Task: estimate the r²SCAN+rVV10 result for the reaction AlH3(NMe3) → AlH2(NMe3)* + H* (AlH3(NMe3) = trihydrido(trimethylamine)aluminium) at a full inhibitor layer of aniline (bound by aniline → C6H6N* + ½ H2; 1.9 per nm²), less one molecule per cell, on bare Ru(0001) surface (1.57 nm² cell).
Answer: d(Al–H) of the reacting pair at the TS 2.49 Å and d(H–Ru) of the reacting pair at the TS 1.67 Å